Simulation summary

Formula & Symmetry & Method & n(As 4p) per atom summed over filled states & Occupied As 4p band centre relative to E_F [eV] \\
\hline
In8As & I4/mmm, no. 139 & r2SCAN meta-GGA & 3.4 & -2.76 \\